- HfSiO$_{4}$ [I4$_{1}$/amd, no. 141], zinc replacing hafnium (ZnHf), charge -1, spin 1/2, about Cs symmetry, nucleus: O with 1 Si at 1.67 Å and 1 Hf at 2.16 Å, with the most spin: HSE (remark: this charge is never the stable one) net p spin on the atom (in its PAW sphere) 0.610 electrons
- non-crystalline In-Zn oxide of metal composition In:Zn = 1:3, O atom (bonded to 2 In and 2 Zn; 3.48 Å from the defect) at an O vacancy (charge +2; the missing O was bonded to 1 In and 2 Zn; nearest metals Zn at 2.2 Å, In at 2.2 Å, Zn at 2.2 Å, Zn at 2.5 Å and Zn at 2.8 Å): r²SCAN (remark: not checked against measurements; a learned potential made the glass; without the cell's charged background, about 0.2 eV higher per unit of positive charge; with the core hole its sign may differ) initial-state O 1s binding-energy shift (relative to its element's mean in the defect-free film) 0.15 eV, initial-state O 1s binding-energy shift (relative to the same atom without the defect) -0.08 eV
- zinc-blende GaAs, oxygen replacing arsenic neighboring selenium replacing arsenic (OAs–SeAs), charge +1, spin 1/2, about Cs symmetry, nucleus: As with 4 Ga at 2.44 to 2.46 Å, 2.46 Å from the atom with the most spin, mean of 2 alike: PBEsol on HSE06 geometries (remark: this charge is never the stable one) quadrupole coupling eQVzz/h of ⁷⁵As 30.9 MHz, net spin on the atom (in its Voronoi cell) 0.075 electrons
- non-crystalline Ga-Zn oxide of metal composition Ga:Zn = 1:2, Zn atom (bonded to 4 O; to 5 O without the defect; 3.94 Å from the defect) at interstitial H (charge +1; as a hydroxyl; nearest metals Ga at 2.4 Å, Zn at 2.5 Å, Zn at 2.5 Å, Zn at 2.7 Å and Zn at 2.7 Å): HSE06 on r2SCAN geometries (remark: such values missed their lab check; a learned potential made the glass; includes a lasting rearrangement of the glass) quadrupole coupling C_Q of ⁶⁷Zn -16.1 MHz
- TiSi$_{2}$ [Cmcm, no. 63], one Br atom captured by the Si monovacancy, most stable Si vacancy site, Br with 4 Ti and 8 Si neighbors: r²SCAN Bader charge of Br -0.69 e, Bader volume of Br 18.7 Å³
- amorphous SiO2 with 4.1 F per nm², ligand transfer F* + Al(C2H5)3 → C2H5* + AlF(C2H5)2, which hands C2H5 to a top Si atom (originally bonded to 3 O and 1 F), 1.45 nm² cell: r2SCAN+rVV10 (remark: not checked against measurements; one patch of a glass that a learned potential made; the surface is metastable, as it has a lower form) energy of the most strongly bound state found (relative to the separated reactants) -1.87 eV, reaction energy (from the most strongly bound state found to the separated products) 1.09 eV
- (2×1)-reconstructed Si(100) carrying one F on every dimer atom, etch step (*Si)2(*SiF)SiF + Cl(g) → (*Si)2SiClF + *SiF• (Cl• breaking the Si-Si dimer bond), surface area of 1.18 nm² per cell: r2SCAN+rVV10 (remark: this method missed its lab check on barriers; no saddle was found; semilocal DFT tends to lower or remove radicals' barriers) activation barrier (from the start of the path) 0.00 eV
- single Al adatom on a bare TiO$_{2}$ anatase (101) slab: r2SCAN+rVV10 (remark: this method missed its lab check on metal adatoms; the program warned about an electronic state; one such structure, met by chance) adsorption energy from the free atom, once it has entered or rearranged the surface -5.637 eV
- reaction Ni(iPr-amd)2(g) + 1/2 [Al(N(CH3)2)3]2(g) → NiAl(s) + 2 CH3CH(CH3)NC(CH3)NC(CH3)CH3(g) + 3/2 HN(CH3)2(g) + 3/2 CH3NCH2(g) + H2(g), iPr-amd: N,N'-diisopropylacetamidinate: r2SCAN+rVV10//rev-vdW-DF2 (remark: this method missed its lab check, putting depositions too far uphill) electronic reaction energy 3.45 eV, reaction free energy with each gas at 1 bar (200 °C) -0.79 eV, reaction free energy with each gas at 1 bar (300 °C) -1.56 eV, reaction free energy with each gas at 1 bar (400 °C) -2.34 eV
- zinc-blende GaP [F-43m], N on P's site next to O on P's site, charge 0, spin 1/2, about Cs symmetry: HSE net spin on all the Ga atoms 0.59 electrons, net spin on all the N atoms 0.08 electrons, net spin on all the O atoms 0.07 electrons, net spin on all the P atoms 0.26 electrons
- baddeleyite-type HfO$_{2}$, silicon replacing hafnium neighboring titanium replacing hafnium (SiHf–TiHf), lowest formation energy configuration for each q: r²SCAN (remark: the spin is unsure; not checked against measurements) lowest principal value of the elastic dipole (positive if it expands the crystal) (charge -2, Fermi level at the valence band top) -5.0 eV, middle principal value of the elastic dipole (positive if it expands the crystal) (charge -2, Fermi level at the valence band top) 2.9 eV, highest principal value of the elastic dipole (positive if it expands the crystal) (charge -2, Fermi level at the valence band top) 10.4 eV
- Ca2Pt2Cd [Immm]: r2SCAN + spin-orbit coupling (remark: not checked against measurements) squared Drude plasma energy (along a) 29.8 eV², squared Drude plasma energy (along b) 20.2 eV², squared Drude plasma energy (along c) 16.3 eV²
- WCl$_{5}$ on hydroxylated β-Ga$_{2}$O$_{3}$(010) (5.8 terminal and 5.8 bridging OH per nm²), adsorbed without dissociation, 0.73/nm²: RPBE-D3//r2SCAN+rVV10 (remark: not checked against measurements; a bond of the surface opens) adsorption energy (negative if bound) -2.08 eV
- gas-phase reaction Mo(OMe)4 → MoH(OMe)3 + HCHO: transition-state theory on ωB97M(2)//PBE0-D3(BJ) (remark: not checked against measurements; the saddle lies below the separated products; a ground state's spin is unsure; the products need a change of spin) log10 of the high-pressure rate constant in s⁻¹ (200 °C) 2.5
- theta-Al$_{2}$O$_{3}$ [C2/m, no. 12], aluminum vacancy neighboring a hydrogen interstitial defect (V$_{Al}$–H$_{i}$), charge +1, spin 3/2, on the Al site with 4 O at a mean 1.77 Å, about Cs symmetry, nucleus: O with 2 Al at 1.91 Å, with the most spin: HSE principal ¹⁷O hyperfine value (smallest in size) 28.6 MHz, principal ¹⁷O hyperfine value (middle in size) 29.2 MHz, principal ¹⁷O hyperfine value (largest in size) -104 MHz, core-polarization part of the isotropic ¹⁷O hyperfine coupling 37.6 MHz
- the reactant complex of the gas-phase protolysis MoH2(EtCp)2 + HI → MoH2(EtCp)I + EtCpH, singlet; EtCpH: 1-ethylcyclopentadiene: ωB97M-V//ωB97X-D3(BJ) (remark: not checked against measurements) enthalpy at 298 K relative to the separated reactants -30.1 kJ/mol